Calculated properties

Within PBEsol, 2H-AuAlO₂ (space group P6₃/mmc, #194) is found to have a volume per atom of 10.8 A^3/atom.
Within MACE-MPA-0 (machine-learned potential), TaTiCo₂Pt₂Al₂ (space group Pmm2, #25) (1 + 1 superlattice) is found to have a Hill-averaged shear modulus GH of 67.00 GPa, a polycrystalline Young's modulus (Hill) of 181.1 GPa, a highest Γ-point phonon frequency of the simulation cell of 340.8 1/cm, a Hill-averaged Poisson ratio of 0.351, a longitudinal sound velocity vl (polycrystalline) of 5.016 km s⁻¹ and a polycrystalline shear wave velocity of 2.403 km s⁻¹.
Hf₂ZnN (space group R3̄m, #166) was studied in MS0, where its density of states within about 0.4 eV of the Fermi energy equals 0.384 states/eV per atom.
Within PET-OMAD-S (machine-learned potential), ordered CsAuTe₀.₅Se₀.₅ (space group Amm2, #38) (1 + 1 superlattice) is found to have a highest Γ-point phonon frequency of the simulation cell of 224.2 1/cm.
BaSrCd2Bi2H2 (space group P21/m) (2 + 2 superlattice) was studied in r2SCAN, where its density equals 7.098 g cm⁻³, its average nearest-neighbor distance equals 2.782 angstrom, its lattice constant a equals 9.326 angstrom, its lattice parameter b equals 4.667 angstrom, its lattice parameter c equals 9.351 angstrom and its conventional unit-cell parameter β equals 90.02 degrees.
Within PBEsol, ZnSnAsP (space group P4̄, #81) (2 + 2 superlattice) is found to have an E_f of -0.16 eV/atom.
NbVC2 (space group P4/mmm) (1 + 1 superlattice) was studied in LDA, where its E_f equals -0.51 eV/atom.
Within r2SCAN, ordered MgAu₂Al₀.₅Ga₀.₅ (space group P6̄m2, #187) (2 + 2 superlattice) is found to have an E_f of -0.50 eV/atom.
CoNiSn (space group Cmcm, #63) was studied in PBEsol+DMFT, where its largest paramagnetic-state d-shell local moment at long times equals 0.613 μ_B, its largest equal-time local magnetic moment of any d shell equals 1.502 μ_B and its quasi-particle mass in units of the bare band mass equals 2.058.
Within PBEsol, Co₂PtPdCuSi (space group P4̄m2, #115) (4 + 4 superlattice) is found to have an E_f of 0.03 eV/atom.
Hf₂NiCu₃AlGa (space group P3m1, #156) (2 + 2 superlattice) was studied in r2SCAN, where its density equals 9.955 g cm⁻³, its average nearest-neighbor distance equals 2.515 angstrom, its lattice constant a equals 4.139 angstrom, its lattice parameter c equals 15.81 angstrom, its average bond length from Al to its 6 closest atoms equals 2.486 angstrom and its average bond length from Ga to its 6 closest atoms equals 2.491 angstrom.
Within r2SCAN+D3(BJ), AgAuP₂O₄ (space group Pm, #6) (1 + 1 superlattice) is found to have an E_f of -1.22 eV/atom.
ordered Ba₀.₅Sr₀.₅C₂ (space group Cm, #8) (1 + 1 superlattice) was studied in LDA, where its E_f equals 0.17 eV/atom.
Within evGW0@r2SCAN, cubic perovskite YAlO3 (space group Pm-3m) is found to have a computed VBM–CBM gap of 4.86 eV.
Within vdW-DF-C09, ordered Si₀.₅Ge₀.₅S₂ (space group P2₁, #4) is found to have an orientationally averaged effective hole mass (harmonic average) of 1.667 m₀.
RbKBa2P2 (space group P-4m2) (1 + 1 superlattice) was studied in HSE06, where its effective mass of electrons equals 0.26 m₀.